Simulation summary

With r2SCAN+rVV10, we obtain for the (0001) face of RbK2ScV2O8 (space group P-3m1, No. 164) a depth of the conduction band minimum below the vacuum level in semilocal DFT of 2.67 eV and a depth of the valence band maximum below the vacuum level in semilocal DFT of 6.19 eV.
Calculations on the (03-32) face of scandium tellurate (Sc2TeO6) (space group P321, No. 150) with DFT (r2SCAN) (remark: about 0.3 eV more on a face of like energy) yield a depth of the conduction band minimum below the vacuum level in semilocal DFT of 3.83 eV and a depth of the valence band maximum below the vacuum level in semilocal DFT of 7.55 eV.
Calculations on the (010) face of BiGaO3 (space group Pnma, No. 62) with r2SCAN+U+rVV10 (remark: about 1.0 eV more on a face of like energy) yield a depth of the conduction band minimum below the vacuum level in semilocal DFT of 2.03 eV and a depth of the valence band maximum below the vacuum level in semilocal DFT of 5.40 eV.
Calculations on the (100) face of GeAs4S8 (space group F-43m, No. 216) with r2SCAN+rVV10 yield a depth of the conduction band minimum below the vacuum level in semilocal DFT of 4.50 eV and a depth of the valence band maximum below the vacuum level in semilocal DFT of 5.51 eV.
With DFT (r2SCAN), we obtain for the (110) surface of CsCuO2 (space group Cmcm) a depth of the conduction band minimum below the vacuum level in semilocal DFT of 2.06 eV and a depth of the valence band maximum below the vacuum level in semilocal DFT of 3.41 eV.
With r2SCAN+rVV10, we obtain for the (110) surface of Rb3PSe4 (space group I-43m) a depth of the conduction band minimum below the vacuum level in semilocal DFT of 1.44 eV and a depth of the valence band maximum below the vacuum level in semilocal DFT of 3.48 eV.
With r2SCAN+rVV10, we obtain for the (11-20) face of lanthanum tungsten nitride (LaWN3) (space group R3c, No. 161) (remark: about 0.9 eV less on a face of like energy) a depth of the conduction band minimum below the vacuum level in semilocal DFT of 4.15 eV and a depth of the valence band maximum below the vacuum level in semilocal DFT of 5.52 eV.
With r2SCAN+U+rVV10, we obtain for the (100) face of spinel manganese ferrite a depth of the conduction band minimum below the vacuum level in semilocal DFT of 3.93 eV and a depth of the valence band maximum below the vacuum level in semilocal DFT of 4.92 eV.
With r2SCAN+rVV10, we obtain for the (100) face of half-Heusler ScNiSb (space group F-43m, No. 216) a depth of the conduction band minimum below the vacuum level in semilocal DFT of 3.51 eV and a depth of the valence band maximum below the vacuum level in semilocal DFT of 3.86 eV.
With r2SCAN+rVV10, we obtain for the (101) surface of NbBO4 (space group I41/amd) (remark: about 0.7 eV more on a face of like energy) a depth of the conduction band minimum below the vacuum level in semilocal DFT of 4.18 eV and a depth of the valence band maximum below the vacuum level in semilocal DFT of 7.33 eV.
Calculations on the (110) surface of Cd3BeTe4 (space group I-42m) with r2SCAN+rVV10 yield a depth of the conduction band minimum below the vacuum level in semilocal DFT of 3.65 eV and a depth of the valence band maximum below the vacuum level in semilocal DFT of 5.47 eV.
With r2SCAN+rVV10, we obtain for the (0001) surface of rhombohedral Bi2Se3 (space group R-3m) a depth of the conduction band minimum below the vacuum level in semilocal DFT of 5.15 eV and a depth of the valence band maximum below the vacuum level in semilocal DFT of 5.64 eV.
Calculations on the (100) face of Sr2FeSbO6 (space group C2/m, No. 12) with r2SCAN+rVV10 (remark: from the mean of two faces 2.2 eV apart; about 1.6 eV more on a face of like energy) yield a depth of the conduction band minimum below the vacuum level in semilocal DFT of 2.96 eV and a depth of the valence band maximum below the vacuum level in semilocal DFT of 4.53 eV.
With r2SCAN+rVV10, we obtain for the (100) face of thallium fluoride (TlF) (space group Pbcm, No. 57) a depth of the conduction band minimum below the vacuum level in semilocal DFT of 2.72 eV and a depth of the valence band maximum below the vacuum level in semilocal DFT of 5.83 eV.
Calculations on the (110) surface of BiNb2O6F (space group Imma) with r2SCAN+rVV10 (remark: the crystal distorts in a learned potential) yield a depth of the conduction band minimum below the vacuum level in semilocal DFT of 4.77 eV and a depth of the valence band maximum below the vacuum level in semilocal DFT of 7.36 eV.
With DFT (r2SCAN), we obtain for the (01-12) face of delafossite-type NdCuO2 (remark: 4f levels left out) a depth of the conduction band minimum below the vacuum level in semilocal DFT of 1.99 eV and a depth of the valence band maximum below the vacuum level in semilocal DFT of 4.64 eV.
Calculations on the (011) face of TlAlI4 (space group P2_1/c, No. 14) with r2SCAN+rVV10 (remark: about 0.3 eV less on a face of like energy) yield a depth of the conduction band minimum below the vacuum level in semilocal DFT of 2.89 eV and a depth of the valence band maximum below the vacuum level in semilocal DFT of 6.67 eV.
With r2SCAN+rVV10, we obtain for the (001) surface of NaAl(SO4)2 (space group C2/m) a depth of the conduction band minimum below the vacuum level in semilocal DFT of -0.45 eV and a depth of the valence band maximum below the vacuum level in semilocal DFT of 6.17 eV.
Calculations on the (21-310) face of LiGe3AsTe5 (space group R3m, No. 160) with r2SCAN+rVV10 yield a depth of the conduction band minimum below the vacuum level in semilocal DFT of 4.03 eV and a depth of the valence band maximum below the vacuum level in semilocal DFT of 4.67 eV.
Calculations on the (111) face of Zn2Te3O8 (space group C2/c, No. 15) with r2SCAN+rVV10 yield a depth of the conduction band minimum below the vacuum level in semilocal DFT of 2.59 eV and a depth of the valence band maximum below the vacuum level in semilocal DFT of 6.44 eV.
With r2SCAN+rVV10, we obtain for the (100) face of MoSb2O6 (space group Fmm2, No. 42) (remark: a learned potential puts a cut that couldn't be used 0.05 J/m² lower) a depth of the conduction band minimum below the vacuum level in semilocal DFT of 4.72 eV and a depth of the valence band maximum below the vacuum level in semilocal DFT of 6.99 eV.
With r2SCAN+rVV10, we obtain for the (001) surface of Ti(CO3)2 (space group P21/c) (remark: about 0.6 eV less on a face of like energy) a depth of the conduction band minimum below the vacuum level in semilocal DFT of 6.88 eV and a depth of the valence band maximum below the vacuum level in semilocal DFT of 9.23 eV.
Calculations on the (100) face of WSb2O6 (space group Fmm2, No. 42) with r2SCAN+rVV10 yield a depth of the conduction band minimum below the vacuum level in semilocal DFT of 4.63 eV and a depth of the valence band maximum below the vacuum level in semilocal DFT of 7.04 eV.
With r2SCAN+rVV10, we obtain for the (0001) face of cadmium perrhenate (CdRe2O8) (space group P-3m1, No. 164) a depth of the conduction band minimum below the vacuum level in semilocal DFT of 4.77 eV and a depth of the valence band maximum below the vacuum level in semilocal DFT of 9.27 eV.